Simulation summary

[DFT-r2SCAN] nickel aluminum silicide (Ni3Al2Si) (Cmmm): ratio of absorption cross-section to particle volume for a small sphere suspended in water at wavelengths of 400 to 700 nm = 16 μm²/μm³, ratio of absorption cross-section to particle volume for a small sphere suspended in water at wavelengths of 700 to 1350 nm = 6.4 μm²/μm³
[DFT-r2SCAN] K2TiSi6O15 (Cc): E_hull = 0.0 meV/atom, atomisation energy per atom = 6.20 eV atom⁻¹, mass per unit volume = 2.68 g/cm³ [experiment: K2TiSi6O15 (davanite, P-1): density = 2.754 g/cm³ (calculated from X-ray cell)]
[r2SCAN+rVV10] C10H30N4NiO6 (P-1): dE_g/dP = -65.8 meV/GPa, calculated slope of Eg versus the natural logarithm of volume = 0.98 eV, calculated volume deformation potential of the minimum direct band gap = 0.39 eV, K = 14.9 GPa
[DFT-HSE06] cobalt plutonium bromide (Co2PuBr8) (C2/m): calculated lowest direct bandgap = 1.17 eV
[r2SCAN+rVV10] lanthanum bismuth antimonide (La10Bi3Sb3) (P-62m): net spin moment = 0.2 μB/atom
[DFT-r2SCAN] copper monobromide (CuBr) (P63/mmc): E_hull = 91 meV/atom, atomisation energy per atom = 2.90 eV atom⁻¹, mass per unit volume = 5.35 g/cm³ [experiment: CuBr (F-43m): cohesive energy = 133 kcal/mol, or 2.88 eV per atom; CuBr (sphalerite, F-43m): density = 5.26 g/cm³ (shock-synthesized, metastable contracted cell)]
[DFT-r2SCAN] BaAg2AuIn intermetallic (Imm2): V/N = 25 Å³ per atom
[r2SCAN+U shifted to the HSE06 gap] strontium nickel palladium oxide (Sr2NiPdO5) (Cmc21): calculated onset–gap separation (E_onset − E_gap) = 0.46 eV, direct absorption onset at α = 10 μm⁻¹ = 2.96 eV, direct absorption coefficient at 589 nm = 1.1 per μm, ideal solar cell efficiency η (thickness L = 0.5 μm, direct absorption) = 17.6 %
[r2SCAN+U] K2NiF4 (I4/mmm): electron DOS mass mde = 7.4 m0, effective density of states in the conduction band at 300 K = 5e+20 cm⁻³, energy separation to the next conduction band of the same spin = 0.21 eV, effective mass of holes = 40 m0, mh* (DOS) = 28 m0, NV (300 K) = 3.6e+21 cm⁻³
[DFT-HSE06] Bi4B4O14 (P-1): calculated VBM–CBM gap = 2.9 eV
[r2SCAN+rVV10] rubidium strontium bismuth chloride (RbSrBiCl6) (P-31c): electron DOS mass mde = 4.8 m0, effective density of states in the conduction band at 300 K = 2.7e+20 cm⁻³, energy difference between the first and second conduction bands = 0.00 eV, effective mass of holes = 25 m0, mh* (DOS) = 18 m0, NV (300 K) = 1.9e+21 cm⁻³
[DFT-r2SCAN] Na3Cr3SiS8 (R-3m): enthalpy of formation = -1.2 eV atom⁻¹
[DFT-r2SCAN] La8Zn2Sn intermetallic (C2/m): imaginary part of the interband dielectric function at 0.5 eV = 95, imaginary part of the interband dielectric function at 0.75 eV = 67, imaginary part of the interband dielectric function at 1 eV = 50, imaginary part of the interband dielectric function at 1.25 eV = 42, imaginary part of the interband dielectric function at 1.5 eV = 33, imaginary part of the interband dielectric function at 2 eV = 21
[DFT-r2SCAN] sodium platinum fluoride (NaPtF5) (C2/c): E_hull = 39 meV/atom, atomisation energy per atom = 3.55 eV atom⁻¹, mass per unit volume = 5.16 g/cm³, spin-orbit-corrected formation energy per atom = -1.981 eV atom⁻¹
[DFT-r2SCAN] CaPd2GaGe (P4/nmm): stiffness matrix element C11 = 122 GPa, stiffness matrix element C12 = 68.3 GPa, stiffness matrix element C13 = 96.6 GPa, stiffness matrix element C33 = 133 GPa, stiffness matrix element C44 = 32.9 GPa, stiffness matrix element C66 = 21.2 GPa
[DFT-HSE06] Ag2CuPtO4 (P2/m): calculated lowest direct bandgap = 2.18 eV, calculated band gap in the presence of spin-orbit coupling = 1.82 eV
[DFT-r2SCAN] zirconium vanadium antimonide (Zr2V6Sb9) (P4/nmm): average Bader charge of Zr = 1.41 e, average Bader charge of V = 0.78 e, average Bader charge of Sb = -0.83 e
[DFT-r2SCAN] La2Rh4CuSn3 intermetallic (P-4m2): DOS at the Fermi level (SOC included) = 0.52 per eV per atom
[DFT-r2SCAN] NiSbSe (P213): number of 3d electrons per nickel atom in filled states = 8.8, barycentre of the filled part of the Ni 3d band referenced to the Fermi energy = -2.29 eV, number of 5s electrons per antimony atom in filled states = 1.8, barycentre of the filled part of the Sb 5s band referenced to the Fermi energy = -9.49 eV, number of 5p electrons per antimony atom in filled states = 3.1, barycentre of the filled part of the Sb 5p band referenced to the Fermi energy = -3.81 eV
[DFT-r2SCAN] La5Ge2Te (I4/mcm): V/N = 31 Å³ per atom
[r2SCAN+rVV10] ZnRe2O8·4H2O (P-1): enthalpy of formation = -1.4 eV atom⁻¹
[DFT-r2SCAN] LaRhGa intermetallic (P-62m): V/N = 21 Å³ per atom
[r2SCAN+rVV10] PdK4P2S8 (P-1): stiffness matrix element C44 = 11.9 GPa, stiffness matrix element C55 = 7.5 GPa, stiffness matrix element C66 = 8.6 GPa, stiffness matrix element C14 = -0.5 GPa, stiffness matrix element C15 = -1.4 GPa, stiffness matrix element C16 = -0.1 GPa
[DFT-r2SCAN] yttrium rhodium fluoride (YRhF6) (R-3): stiffness matrix element C11 = 35.4 GPa, stiffness matrix element C12 = -7.7 GPa, stiffness matrix element C13 = 19.4 GPa, stiffness matrix element C33 = 63.9 GPa, stiffness matrix element C44 = 37.9 GPa, stiffness matrix element C14 = -17.3 GPa
[DFT-r2SCAN] YScIr intermetallic (Pnma): lightness in the CIE L*a*b* color space = 72, a* (CIELAB colour) = 4, yellowness (b*) = -4, C*ab = 5
[DFT-r2SCAN] barium cobalt silicide (BaCoSi2) (Pmmn): average volume of barium atoms by Bader partitioning = 27.6 Å^3, average volume of cobalt atoms by Bader partitioning = 16.8 Å^3, average volume of silicon atoms by Bader partitioning = 18.2 Å^3
[DFT-r2SCAN] Mg2GeSe4 (Pnma): average Bader charge of Mg = 1.68 e, average Bader charge of Ge = 1.06 e, average Bader charge of Se = -1.11 e
[DFT-HSE06] GaOF (P41212): calculated VBM–CBM gap = 5.1 eV
[r2SCAN+rVV10] potassium lead arsenide (KPbAs) (P63mc): energy separation between the two highest valence bands = 0.57 eV
[r2SCAN+U] barium cobalt vanadium oxide (BaCoV2O8) (P-3): Co local moment = 0.95 μB
[r2SCAN+rVV10] C24H18N4 (P-1): energy separation between the two highest valence bands = 0.11 eV
[r2SCAN+rVV10] C10H14B2CdCl4N2O4 (P-1): energy separation between the two highest valence bands = 0.00 eV